{"formula": "CaBi2O4", "sg": "C2/m", "case": "(20-1) surface, ending in BiO over O, from the bulk band edges", "xc": "HSE06 hybrid DFT", "VBM depth below vacuum [eV]": 5.83}
{"formula": "La₃Pd₅Si (011) surface", "sg": "Imma", "case": "top layer half a plane of Pd, then LaPd₂", "xc": "r2SCAN meta-GGA", "E_surf [J m⁻²]": 1.23}
{"formula": "SnTe", "sg": "Pnma", "case": "N_Te center", "xc": "r2SCAN+rVV10 with HSE06 band edges", "(−1/0) CTL above the VBM [eV]": 0.00, "(−1/0) CTL below the CBM [eV]": 0.46}
{"formula": "AgCuHgGeS₄", "sg": "I4̄", "case": "Tm_Hg center", "xc": "r2SCAN with HSE06 band edges", "remark": "4f levels left out", "(0/+1) CTL above the VBM [eV]": 1.03, "(0/+1) CTL below the CBM [eV]": 0.01}